{"compound": "Sc3Co6CdIn2", "space_group": "#12", "method": "r2SCAN meta-GGA", "formation energy per atom [eV per atom]": -0.04}
{"compound": "CrCuTe4", "space_group": "#10", "method": "r2SCAN meta-GGA", "mean atomic volume [Å³/atom]": 27.0}
{"compound": "BaPt2As", "space_group": "#122", "system": "[110] axis strained by -3%, remaining dimensions unchanged", "method": "DFT-LDA", "electronic DOS in a window of about ±0.2 eV centered on the Fermi energy [states/eV per atom]": 0.271, "longitudinal stress in uniaxial tension (+) or compression (−) [GPa]": -3.166}
{"compound": "zinc-blende CdS", "space_group": "F-43m", "method": "DFT (PBEsol)", "remark": "doubtful", "static dielectric constant ε0": 9.9, "observed": "CdS (P63mc): static permittivity 9.4 (low frequency)"}
{"compound": "Hf2PbN", "space_group": "#194", "method": "r2SCAN meta-GGA", "density [g cm⁻³]": 13.92, "avg. NN distance rNN [angstrom]": 2.469, "unit cell dimension a [angstrom]": 3.298, "cell length c [angstrom]": 14.64, "⟨dNN⟩ (Pb site, 6-fold coordination) [angstrom]": 3.099}
{"compound": "CrCo2", "space_group": "#71", "method": "DFT (PBEsol)", "mean atomic volume [Å³/atom]": 10.3}
{"compound": "Zr2MgAl", "space_group": "#47", "method": "MS-B86bl", "electronic DOS in a window of about ±0.2 eV centered on the Fermi energy [states/eV per atom]": 0.805, "average Fermi velocity [10⁵ m/s]": 3.071}
{"compound": "ZrWCoSi2", "space_group": "I-4m2", "system": "-3% biaxial strain in the (110) plane", "method": "r2SCAN meta-GGA", "electronic DOS in a window of about ±0.2 eV centered on the Fermi energy [states/eV per atom]": 0.603, "spin polarization near the Fermi level [%]": -19.47, "largest on-site spin moment [Bohr magnetons]": 1.413, "ΔE vs. the undeformed cell [meV/atom]": 33.60, "mean biaxial stress (tension positive) [GPa]": -11.92}
{"compound": "Pd2Te2SeS", "space_group": "#6", "method": "HSE06 hybrid DFT", "remark": "doubtful: it includes the strain energy of another functional's geometry", "formation energy per atom [eV per atom]": -0.31}
{"compound": "SrLiBi", "space_group": "#194", "method": "WC", "harmonic mean of the directional hole effective masses [m_e]": 0.097}
{"compound": "Ca3VO4", "space_group": "Cmmm", "method": "HSE06 hybrid DFT", "remark": "not the ground state", "net magnetic moment μ [Bohr magnetons per atom]": 0.38}
{"compound": "Hf3Zr2S6Se4", "space_group": "P3m1", "system": "at 0.5 GPa", "method": "r2SCAN+D3(BJ)", "mean atomic volume [Å³/atom]": 23.3}
{"compound": "alpha-TiAu", "system": "ε_[001] = +0.8%, uniaxial", "method": "PET-OMat-S (machine-learned potential)", "lowest zone-center optical phonon frequency (negative if imaginary) [cm⁻¹]": 93.31}
{"compound": "LaCoNiAs2", "space_group": "#119", "method": "r2SCAN meta-GGA", "remark": "doubtful: it relaxed to a cell whose proportions differ from the given one's by over 8%", "net magnetic moment μ [Bohr magnetons per atom]": 0.36}
{"compound": "SrGeNb2O8", "space_group": "#12", "system": "-3% (001) biaxial strain", "method": "LAK", "calculated Eg (direct) [eV]": 4.925}
{"compound": "RuNi2Al3", "space_group": "#123", "method": "r2SCAN meta-GGA", "remark": "without LO-TO splitting", "highest optical phonon frequency at Γ [cm⁻¹]": 383}